According to transition-state theory on rev-vdW-DF2//r²SCAN+rVV10, Mo(CO)6 adsorbed on a full inhibitor layer of iodoethane (bound by EtI → C2H5* + I*; 2.6 per nm²) on bare Mo(110) slab (1.54 nm² cell, gas at 10 Pa) (remark: not checked against measurements; it binds more strongly between the inhibitors; the inhibitors move aside, over an unknown barrier; with estimated vibrations) has a log₁₀ of the equilibrium fractional surface coverage of the undissociated molecule at 250 °C, reactions excluded of -11.6.
At the optB88-vdW//r²SCAN+rVV10 level, MoO2Cl2 adsorbed on a full inhibitor layer of aniline (bound by aniline → C6H6N* + ½ H2; 3.9 per nm²), less one molecule per cell, on clean distorted cubic-phase TaN(100) (1.54 nm² cell) (remark: not checked against measurements; its electronic state is in doubt; the ideal slab's distortion is peculiar to this cell) shows an adsorption energy of the intact molecule, negative when bound of -5.42 eV.
At the RPBE//r²SCAN+rVV10 level, the reaction Mn(EtCp)2 → C14H17Mn* + H* (by C-H scission, on the surface's metal atoms; Mn(EtCp)2 = bis(ethylcyclopentadienyl)manganese) on clean (100) surface of TiN (1.16 nm² cell) (remark: not checked against measurements; the gas's spin state is unsure; the product is barely a minimum) shows an E(adsorbed products) − E(separated reactants) of 0.52 eV.
According to optB88-vdW//r²SCAN+rVV10, the reaction HfCp(OMe)3 → C8H13HfO3* + H* (by C-H scission; HfCp(OMe)3 = (cyclopentadienyl)trimethoxohafnium) at a full inhibitor layer of aniline (bound by aniline → C6H6N* + ½ H2; 2.7 per nm²), less one molecule per cell, on bare W(110) slab (1.48 nm² cell) (remark: not checked against measurements; from a constrained structure, not a true saddle) has a ΔETS (vs. separated reactants) of -0.88 eV and an increase in TS energy caused by the inhibitor, relative to the uninhibited surface, each at its best site of 1.56 eV.
According to rev-vdW-DF2//r²SCAN+rVV10, the reaction Ru(EtCp)(NC4H4) → Ru(NC4H4)* + EtCp* (Ru(EtCp)(NC4H4) = (ethylcyclopentadienyl)(pyrrolyl)ruthenium) on bare Pt(111) slab (1.07 nm² cell) (remark: r2SCAN+rVV10 missed its lab check on barriers; crowded by its periodic images; its electronic state is in doubt) has a ΔETS (vs. separated reactants) of -0.95 eV and a largest barrier from a minimum on the path itself of 0.97 eV.
At the transition-state theory on HSE06-D3(BJ)//r²SCAN+rVV10 level, the reaction Si(OH)(OtBu)3 → C12H27O4Si* + H* (by O-H scission, and then H2O leaves to the gas; Si(OH)(OtBu)3 = tris(tert-butoxy)(hydroxy)silane) at a full inhibitor layer of (dimethylamino)trimethylsilane (bound by SiMe3(NMe2) + H* → SiC3H9* + C2H7N; 2.8 per nm²) on amorphous SiO2 with 4.1 OH/nm² (1.45 nm² cell, gas at 10 Pa) (remark: not checked against measurements; a higher saddle may lie on the way; an unconfirmed saddle; one patch of a glass that a learned potential made; the slab has a lower form; with estimated vibrations) shows a log10 k_fwd (k_fwd in s⁻¹, adsorbed reactant) at 250 °C of -16.5.
At the transition-state theory on optB88-vdW//r²SCAN+rVV10 level, the reaction O-[C3H9Si]* + WF6 → O-WF5* + [C3H9Si]F at a full inhibitor layer of (dimethylamino)trimethylsilane (bound by SiMe3(NMe2) + H* → SiC3H9* + C2H7N; 2.7 per nm²) on amorphous Al2O3 with 7.2 OH/nm² (1.11 nm² cell, gas at 10 Pa) (remark: not checked against measurements; one patch of a glass that a learned potential made; the slab has a lower form; with estimated vibrations) shows a log₁₀ of the net reaction rate per surface site (s⁻¹) at 250 °C, side reactions ignored of -7.9, a log₁₀ of the net reaction rate per surface site (s⁻¹) at 400 °C, side reactions ignored of -6.4 and a log₁₀ of the net reaction rate per surface site (s⁻¹) at 550 °C, side reactions ignored of -5.4.
At the transition-state theory on optB88-vdW//r²SCAN+rVV10 level, the reaction HfCl4 → HfCl3* + Cl* at a full inhibitor layer of (dimethylamino)trimethylsilane (bound by SiMe3(NMe2) → SiC5H14N* + ½ H2; 2.0 per nm²) on bare Cu(100) slab (1.01 nm² cell, gas at 10 Pa) (remark: not checked against measurements; from a constrained structure, not a true saddle; the inhibitors move aside, over an unknown barrier; the top may be a constrained point on the way into the layer; with estimated vibrations) shows a log10(k_rev/s⁻¹) at 250 °C of 2.9 and a log10 of the forward turnover frequency in s⁻¹ at 250 °C, neglecting the reverse reaction of -1.7.
At the rev-vdW-DF2//r²SCAN+rVV10 level, the reaction HfCl4 → HfCl3* + Cl* at a full inhibitor layer of 1-hexene (bound by BuCHCH2 → C6H11* + ½ H2; 4.4 per nm²), less one molecule per cell, on bare Ru(0001) slab (1.57 nm² cell) (remark: not checked against measurements; the inhibitors move aside, over an unknown barrier) shows an E(adsorbed products) − E(separated reactants) of -0.93 eV.
According to transition-state theory on r²SCAN+rVV10, the reaction Si-H* + Mo(PhEt)2 → Si-Mo(PhEt)(PhEt·H)* (Mo(PhEt)2 = bis(ethylbenzene)molybdenum) on fully H-covered 4H-SiC(0001) with one adatom on each top Si site (0.98 nm² cell, gas at 10 Pa) (remark: this method missed its lab check on sticking probabilities; a higher saddle may lie on the way; a lower path may exist; crowded by its periodic images; on the hexagonally stacked one of this polytype's two terraces; other bonds change too; with estimated vibrations) has a log10 of the frequency factor for reaction of the adsorbed molecule in s⁻¹ at 250 °C of 13.1 and a log10 k_fwd (k_fwd in s⁻¹, adsorbed reactant) at 250 °C of -17.2.
At the transition-state theory on rev-vdW-DF2//r²SCAN+rVV10 level, the reaction Ru(tmm)(CO)3 → Ru(tmm)(CO)2* + CO (Ru(tmm)(CO)3 = tricarbonyl(trimethylenemethane)ruthenium) on Si(100)-2×1:Cl, with a single Cl on every dimer atom (1.18 nm² cell, gas at 10 Pa) (remark: not checked against measurements) shows an Arrhenius desorption energy E_des of the gaseous product, T = 250 °C of 0.05 eV and a base-10 logarithm of the product desorption rate constant in s⁻¹ at 250 °C of 12.9.
According to transition-state theory on rev-vdW-DF2//r²SCAN+rVV10, the reaction O-[C4H12NSi]* + Hf(NMe2)4 → O-Hf(NMe2)3* + [C4H12NSi]NMe2 (Hf(NMe2)4 = tetrakis(dimethylamido)hafnium) at a full inhibitor layer of bis(dimethylamino)dimethylsilane (bound by SiMe2(NMe2)2 + H* → SiC4H12N* + C2H7N; 1.9 per nm²) on model Ru native oxide: disordered RuO2 overlayer on Ru(0001), 3.8 OH per nm² (1.57 nm² cell, gas at 10 Pa) (remark: not checked against measurements; from a constrained structure, not a true saddle; its electronic state is in doubt; one patch of a glass that a learned potential made; with estimated vibrations) has a log₁₀ of the net reaction rate per surface site (s⁻¹) at 150 °C, side reactions ignored of -13.7, a log₁₀ of the net reaction rate per surface site (s⁻¹) at 250 °C, side reactions ignored of -12.1 and a log₁₀ of the net reaction rate per surface site (s⁻¹) at 350 °C, side reactions ignored of -11.0.
At the transition-state theory on optB88-vdW//r²SCAN+rVV10 level, the reaction O-H* + HfCl4 → O-HfCl3* + HCl at a full inhibitor layer of CF3C2H4SH (bound by CF3C2H4SH + OH* → C3H4SF3* + H2O; 3.3 per nm²) on amorphous HfO2 with 6.7 OH/nm² (1.19 nm² cell, gas at 10 Pa) (remark: not checked against measurements; an unconfirmed saddle; one patch of a glass that a learned potential made; with estimated vibrations) shows a log10 k_fwd (k_fwd in s⁻¹, adsorbed reactant) at 250 °C of 7.3, a log10(k_rev/s⁻¹) at 250 °C of 10.4 and a log10 of the reaction probability at 250 °C of -0.1.
According to transition-state theory on optB88-vdW//r²SCAN+rVV10, the reaction [C9H21NO3Si]H* + Hf(NMe2)4 → [C9H21NO3Si]Hf(NMe2)3* + HNMe2 (Hf(NMe2)4 = tetrakis(dimethylamido)hafnium) at a full inhibitor layer of (3-aminopropyl)triethoxysilane (bound by APTES → SiC9H22NO3* + H*; 1.7 per nm²), less one molecule per cell, on a-Si3N4 with an areal density of 4.3 per nm² for NH2 and 4.3 per nm² for NH (1.16 nm² cell, gas at 10 Pa) (remark: not checked against measurements; its edge-sharing tetrahedra may be unusually reactive; one patch of a glass that a learned potential made; the slab has a lower form; with estimated vibrations) has a log10 k_fwd (k_fwd in s⁻¹, adsorbed reactant) at 250 °C of -1.6.
According to HSE06-D3(BJ)//r²SCAN+rVV10, the reaction O-H* + HfCp(NMe2)3 → O-Hf(NMe2)3* + CpH (with further changes of bonds; HfCp(NMe2)3 = (cyclopentadienyl)tris(dimethylamido)hafnium) on hydroxylated rutile SnO2(110) (4.7 terminal and 4.7 bridging OH per nm²) (1.29 nm² cell) (remark: not checked against measurements; other bonds change too; sensitive to the slab's thickness) has a ΔE, separated reactants → separated products of -1.66 eV.
According to transition-state theory on HSE06-D3(BJ)//r²SCAN+rVV10, the reaction O-H* + MoO2Cl2 → O-MoOCl2(OH)* on (3 OH + 1 H2O) per 4 top Ga atoms on GaN(0001) (1.05 nm² cell, gas at 10 Pa) (remark: r2SCAN+rVV10 missed its lab check on sticking probabilities; includes a rearrangement of the surface; other bonds change too; the polar slab has an unscreened field; the product can fall back, so it assumes a further step that takes 1 s; the slab has a lower form; with estimated vibrations) has a log₁₀ of the net reaction rate per surface site (s⁻¹) at 150 °C, side reactions ignored of -6.4, a log₁₀ of the net reaction rate per surface site (s⁻¹) at 250 °C, side reactions ignored of -5.6, a log₁₀ of the net reaction rate per surface site (s⁻¹) at 350 °C, side reactions ignored of -7.1 and a log₁₀ of the net reaction rate per surface site (s⁻¹) at 450 °C, side reactions ignored of -8.4.
At the transition-state theory on optB88-vdW//r²SCAN+rVV10 level, the reaction Hf(NMe2)4 → C8H23HfN4* + H* (by C-H scission; Hf(NMe2)4 = tetrakis(dimethylamido)hafnium) at a full inhibitor layer of (dimethylamino)trimethylsilane (bound by SiMe3(NMe2) → SiC5H14N* + ½ H2; 2.0 per nm²) on bare Rh(111) slab (0.99 nm² cell, gas at 10 Pa) (remark: not checked against measurements; its electronic state is in doubt; r2SCAN+rVV10's magnetism here may be an artefact; with estimated vibrations) shows an Arrhenius Ea of the reaction from the adsorbed state at 250 °C of 0.81 eV, a log10 k_fwd (k_fwd in s⁻¹, adsorbed reactant) at 250 °C of 0.7, a log10(k_rev/s⁻¹) at 250 °C of 9.0 and a log10 of the reaction probability at 250 °C of -7.3.
According to transition-state theory on optB88-vdW//r²SCAN+rVV10, the reaction RuEt(CO)2* + H2 → RuH(CO)2* + C2H6 on hydroxylated monoclinic ZrO2(-111), with 4.5 bridging OH per nm², carrying the product of O-H* + RuCpEt(CO)2 → O-RuEt(CO)2* + CpH (1.33 nm² cell, gas at 10 Pa) (remark: not checked against measurements; the reference surface relaxed to a lower form) has an Arrhenius desorption energy E_des of the gaseous product, T = 250 °C of 0.29 eV and a base-10 logarithm of the product desorption rate constant in s⁻¹ at 250 °C of 11.5.
At the HSE06-D3(BJ)//r²SCAN+rVV10 level, the reaction MoOCl3* + H2 → MoHOCl2* + HCl on amorphous MoO3 with 4.1 OH per nm² (a model of molybdenum's native oxide), carrying the product of MoOCl4 → MoOCl3* + Cl* (1.46 nm² cell) (remark: not checked against measurements; one patch of a glass that a learned potential made; the precursor's own reaction is doubtful) shows an E(adsorbed products) − E(separated reactants) of 0.79 eV and a ΔE, separated reactants → separated products of 0.56 eV.